First-principles data

Within PBE0-D3(BJ) on r²SCAN+rVV10 geometries, the reaction Zn-O + NH3 → Zn-NH2 + H-O of one molecule with one Zn-O bond in a-InGaZnO4 (at one 1.95 Å bond picked for a low transition state and for a low product, with the attacked Zn bonded to 4 O, and the leaving O to 2 Zn, 1 Ga and 1 In at angles of 90°, 104° and 157° to the bond) (remark: a learned potential made the glass; the attacked bond doesn't fully break) is found to have a computed zone-centre energy gap of the cell at the product geometry of 3.04 eV. Within PBE0-D3(BJ) on r²SCAN+rVV10 geometries, the reaction Si-OH + H2S → Si-SH + H2O of one molecule with one Si-OH bond in amorphous SiO2 with one OH group to six Si (modelled as Si36O75H6) (at one 1.62 Å bond picked as typical, with the attacked Si bonded to 4 O, and the leaving O to 1 H and 1 Si at an angle of 114° to the bond) (remark: the glass is a bond-switching model; the highest of 2 saddles) is found to have a computed gamma-point energy gap of the simulation cell at the TS geometry of 5.79 eV. Within PBE0-D3(BJ) on r²SCAN+rVV10 geometries, the reaction Al-O + H2O → Al-OH + H-O of one molecule with one Al-O bond in amorphous LaAlO3 (at one 1.75 Å bond picked as typical, with the attacked Al bonded to 4 O, and the leaving O to 2 Al and 2 La at angles of 85°, 121° and 126° to the bond) (remark: a learned potential made the glass) is found to have a computed supercell bandgap at the Γ point prior to insertion of the molecule of 6.00 eV, a computed supercell band gap at Γ with the unreacted molecule nearby of 5.99 eV, a computed gamma-point energy gap of the simulation cell at the TS geometry of 5.97 eV and a computed zone-centre energy gap of the cell at the product geometry of 6.03 eV.